Simulation summary

Zn0.625Mg0.375S/GaAs0.5625P0.4375 on ZnS0.4375Se0.5625(110)
functional: HSE06 with spin–orbit coupling
remark: this method failed a lab check: barrier for electrons
conduction band offset ΔE_c (positive if lower in Zn0.625Mg0.375S): 0.130 eV

Pm-3m NbIr3(111) on C2/c Ta2O5(100)
functional: r2SCAN+rVV10 with HSE06 band edges
remark: this method failed a lab check: a barrier's change between two metals on one substrate
Φ_Bn: 1.41 eV
Φ_Bp: 3.27 eV

hexagonal NiAs(10-10)/triclinic HfZrO4(001) [baddeleyite (001)] interface
functional: r2SCAN+rVV10 with HSE06 band edges
remark: this method failed a lab check: a barrier's change between two metals on one substrate
Φ_Bn: 1.78 eV
Φ_Bp: 3.59 eV

α-CdP2(100) on a cubic PbTe(100) substrate
functional: r2SCAN+rVV10
work of interfacial separation: 0.54 J m⁻²
shortest film–substrate distance: 2.79 Å
interfacial dipole energy: 0.05 eV

rhombohedral Bi(0001)/hexagonal BaAgP(0001) interface
functional: r2SCAN+rVV10 with HSE06 band edges
remark: this method failed a lab check: a barrier's change between two metals on one substrate
Φ_Bn: 0.92 eV
Φ_Bp: -0.18 eV

cubic IrP3(100) on an orthorhombic SrHfO3(101) substrate
functional: r2SCAN+rVV10
work of interfacial separation: 1.25 J m⁻²
shortest film–substrate distance: 1.61 Å
interfacial dipole energy: 1.39 eV

CsCl-type TmTl(111) on a monoclinic La2Si2O7(001) substrate
functional: r2SCAN+rVV10
shortest film–substrate distance: 2.23 Å
interfacial dipole energy: 1.36 eV

Pnma SrZrO3(010) on P4/nmm LaOF(001)
functional: r2SCAN+rVV10 with HSE06 band edges
valence band offset ΔE_v (positive if lower in LaOF): -0.73 eV
conduction band offset ΔE_c (positive if lower in LaOF): -1.82 eV

trigonal Pr2O2S(0001)/hexagonal MoTe2(0001) junction
functional: r2SCAN+rVV10 with HSE06 band edges
remark: 4f levels left out
valence band offset ΔE_v (positive if lower in MoTe2): -0.50 eV
conduction band offset ΔE_c (positive if lower in MoTe2): 2.16 eV

AuPb2 on c-BN(001)
functional: r2SCAN with HSE06 band edges
remark: this method failed its lab check
Φ_Bn: 3.06 eV
Φ_Bp: 2.72 eV

film of Er3Si5 on Si(001), with interfacial B
functional: r2SCAN
interfacial energy γ: 0.87 J m⁻²

R-3 La4Ti3O12(0001) on R-3 Te4O9(0001)
functional: r2SCAN+rVV10 with HSE06 band edges
valence band offset ΔE_v (positive if lower in Te4O9): 0.80 eV
conduction band offset ΔE_c (positive if lower in Te4O9): 1.67 eV

Cmcm TiSi2(010) on Pnna GeAsSe(001)
functional: r2SCAN+rVV10
shortest film–substrate distance: 2.59 Å
interfacial dipole energy: -0.79 eV

MAX-phase Ti2GaN(0001) on a β-Ta2N(0001) substrate
functional: r2SCAN+rVV10
work of interfacial separation: 6.11 J m⁻²
shortest film–substrate distance: 2.13 Å
work function of Ti2GaN minus that of Ta2N: 0.00 eV

C2/m Ni3Sn4(20-1) on Cmcm CaSO4(100)
functional: r2SCAN+rVV10
shortest film–substrate distance: 2.26 Å
interfacial dipole energy: 0.40 eV

Pm-3n Nb3Pt(110) on F-43m CdSe(110)
functional: r2SCAN+rVV10
remark: this method failed a lab check: work of separation
work of interfacial separation: 2.38 J m⁻²

litharge-structured SnO(001) with a Pb(111) overlayer
functional: r2SCAN+rVV10
remark: this method failed a lab check: a work of adhesion's change between two substrates
work of separation (WoS): 0.35 J m⁻²
work of adhesion (capped at twice the metal surface energy): 0.35 J m⁻²
wetting angle θ: 105 °

film of ScPt on Cd2SeTe(001)
functional: r2SCAN with HSE06 band edges
remark: this method failed its lab check
Φ_Bn: -0.12 eV
Φ_Bp: 1.22 eV

WC-type MoP(10-10)/monoclinic Sc2Si2O7(110) interface
functional: r2SCAN+rVV10 with HSE06 band edges
remark: this method failed a lab check: a barrier's change between two metals on one substrate
Φ_Bn: 2.39 eV
Φ_Bp: 4.00 eV

tetragonal MnPd(110) on an orthorhombic ZrTe5(010) substrate
functional: r2SCAN+rVV10
work of interfacial separation: 1.13 J m⁻²
shortest film–substrate distance: 2.69 Å
work function of MnPd minus that of ZrTe5: -0.12 eV

I-42d ZnSnP2(101) on I-42d ZnSnAs2(101), fit 3
functional: r2SCAN+rVV10
remark: not checked against measurements
valence band offset ΔE_v (positive if lower in ZnSnAs2): -0.40 eV
conduction band offset ΔE_c (positive if lower in ZnSnAs2): 0.62 eV

hexagonal C(0001) on a η′-Cu6Sn5(110) substrate
functional: r2SCAN+rVV10
work of interfacial separation: 0.39 J m⁻²
shortest film–substrate distance: 2.35 Å
work function of C minus that of Cu6Sn5: -0.01 eV

Pm-3n W(100) on Fm-3m ScB12(100)
functional: r2SCAN+rVV10
work of interfacial separation: 6.47 J m⁻²
shortest film–substrate distance: 2.28 Å
work function of W minus that of ScB12: -0.65 eV

β-Al0.75Ga1.25O3/β-Al1.5In0.5O3 on β-Al1.5In0.5O3(010)
functional: a dielectric-dependent hybrid with spin–orbit coupling
conduction band offset ΔE_c (positive if lower in β-Al0.75Ga1.25O3): 0.030 eV
calculated band gap of β-Al0.75Ga1.25O3: 5.792 eV
calculated band gap of β-Al1.5In0.5O3: 6.116 eV

cubic YSe(100) on a cubic V3Sb(110) substrate
functional: r2SCAN+rVV10
work of interfacial separation: 2.57 J m⁻²
shortest film–substrate distance: 2.45 Å
work function of YSe minus that of V3Sb: -1.09 eV

Pm-3m Sc3InN(100) on I41/amd Mg2NF(001)
functional: r2SCAN+rVV10 with HSE06 band edges
remark: this method failed a lab check: a barrier's change between two metals on one substrate
Φ_Bn: 0.77 eV
Φ_Bp: 2.90 eV

Ru3Y on an a-HfO2 substrate
functional: r2SCAN
remark: a learned potential made the glass
vacuum WF of the gate electrode with the dielectric removed: 2.906 eV
W_sep (unrelaxed): 3.332 J m⁻²

tetragonal CdSnP2(110)/tetragonal CuInSe2(110) junction
functional: r2SCAN+rVV10 with dielectric-dependent hybrid r2SCAN band edges
remark: not checked against measurements
valence band offset ΔE_v (positive if lower in CuInSe2): -0.11 eV
conduction band offset ΔE_c (positive if lower in CuInSe2): 0.41 eV

film of Ti5Si3 on AlAs(001)
functional: r2SCAN with HSE06 band edges
remark: this method failed a lab check: a barrier's change between two contacts on one III–V crystal; this method failed a lab check: a barrier's change between two nitrides or other such compounds on Si or Ge
Φ_Bn: 0.92 eV
Φ_Bp: 1.08 eV

Im-3 IrAs3(110) on P21/c As2S3(010)
functional: r2SCAN+rVV10 with HSE06 band edges
valence band offset ΔE_v (positive if lower in As2S3): 2.02 eV
conduction band offset ΔE_c (positive if lower in As2S3): 0.04 eV

SrZr0.25Sn0.75O3/Ba0.5Sr0.5ZrO3 on SrZr0.25Sn0.75O3(001)
functional: a dielectric-dependent hybrid with spin–orbit coupling
valence band offset ΔE_v (positive if lower in Ba0.5Sr0.5ZrO3): -0.168 eV
calculated band gap of SrZr0.25Sn0.75O3: 5.327 eV
calculated band gap of Ba0.5Sr0.5ZrO3: 5.579 eV

HfO2(010) (Pbca) on a cubic ZrN(100) substrate
functional: r2SCAN+rVV10
remark: this method missed its lab check
out-of-plane static permittivity of the film's bulk crystal: 22.4
electronic contribution to the film material's bulk dielectric constant along the normal: 4.88